When CoCuSi2 in Pmn21 (-2.25% biaxial strain in the (100) plane) is calculated with DFT (PBE) (remark: doubtful), the mean in-plane stress, positive in tension is -3.276 GPa.
When ZnO in P4/mmm (+1.2% biaxial strain in the (001) plane) is calculated with DFT-LDA (remark: doubtful), the mean in-plane stress, positive in tension is 6.916 GPa.
We ran DFT (PBEsol) on BaCaTi2O6 in I-42m (+3.6% biaxial strain in the (100) plane, other dimensions held) and found that its mean in-plane stress, positive in tension is 13.28 GPa.
We ran DFT (PBE) on AlInGa2Sb4 in No. 6 (-0.8% (001) biaxial strain) (remark: doubtful: the k-mesh, or the interpolation on it, may be too coarse) and found that its mean in-plane stress, positive in tension is -0.737 GPa.
When YbScSi2 in Amm2 (+0.75% biaxial strain in the (100) plane) is calculated with DFT (PBE), the mean in-plane stress, positive in tension is 1.153 GPa.
We ran rev-vdW-DF2 on hexagonal boron nitride (+2% (0001) biaxial strain) and found that its mean in-plane stress, positive in tension is 19.59 GPa.
We ran DFT (PBE) on BaCu2SnSe4 in Ama2 (-1.6% biaxial strain in the (100) plane) (remark: doubtful) and found that its mean in-plane stress, positive in tension is -0.815 GPa.
When ordered Si0.5Ge0.5 in No. 8 (-3% (010) biaxial strain) is calculated with DFT (PBEsol), the mean in-plane stress, positive in tension is -5.625 GPa.
When CuO (cupric oxide) in No. 131 (-1.5% (001) biaxial strain) is calculated with DFT (PBE) (remark: doubtful), the mean in-plane stress, positive in tension is -3.242 GPa.
When Y3Sc2AlN6 in No. 156 (-3% (0001) biaxial strain) is calculated with DFT (PBE), the mean in-plane stress, positive in tension is -13.46 GPa.
When Ba2TiSnO6 in No. 123 ((110) in-plane biaxial strain of -2.25%, no out-of-plane cell relaxation) is calculated with DFT (PBEsol), the mean in-plane stress, positive in tension is -10.21 GPa.
When LuTaO4 in P2/c (+3% biaxial strain in the (001) plane) is calculated with DFT (PBE), the mean in-plane stress, positive in tension is 7.078 GPa.
When ordered Cd0.1Zn0.9 in No. 38 ((001) in-plane biaxial strain of +1.5%, no out-of-plane cell relaxation) is calculated with DFT (r2SCAN), the mean in-plane stress, positive in tension is 2.794 GPa.
When LaYAl2O6 in No. 155 (-2% (10-10) biaxial strain) is calculated with DFT (PBEsol), the mean in-plane stress, positive in tension is -8.654 GPa.
When beta-germanium nitride in No. 176 (+1.2% (0001) biaxial strain) is calculated with DFT (PBEsol), the mean in-plane stress, positive in tension is 4.812 GPa.
We ran DFT (PBEsol) on CdSnO3 (cadmium metastannate) in No. 155 (-3% (0001) biaxial strain) and found that its mean in-plane stress, positive in tension is -9.012 GPa.
We ran DFT (PBEsol) on Sc2GaAlO6 in P-6m2 (-2.4% biaxial strain in the (11-20) plane) and found that its mean in-plane stress, positive in tension is -7.282 GPa.
We ran DFT (PBE) on Ba4PbSn5O15 in No. 123 ((001) in-plane biaxial strain of +2%, no out-of-plane cell relaxation) and found that its mean in-plane stress, positive in tension is 5.768 GPa.
We ran rev-vdW-DF2 on Ge2SbGaTe5 in No. 156 (-3% (0001) biaxial strain) and found that its mean in-plane stress, positive in tension is -2.376 GPa.
We ran DFT-LDA on ScInAlN3 in C2/m (-2.4% biaxial strain in the (100) plane) and found that its mean in-plane stress, positive in tension is -10.63 GPa.
We ran DFT (PBE) on WGa2B2 in No. 44 (-1.6% (100) biaxial strain) and found that its mean in-plane stress, positive in tension is -5.753 GPa.
When sylvanite (AuAgTe4) (-3% (100) biaxial strain) is calculated with DFT (PBEsol), the mean in-plane stress, positive in tension is -2.038 GPa.
When CdZn5O6 in Cm (+1.2% biaxial strain in the (100) plane) is calculated with DFT-LDA, the mean in-plane stress, positive in tension is 2.647 GPa.
When ScCu3In2O6 in No. 12 ((001) in-plane biaxial strain of +1.6%, no out-of-plane cell relaxation) is calculated with DFT (PBEsol), the mean in-plane stress, positive in tension is 3.850 GPa.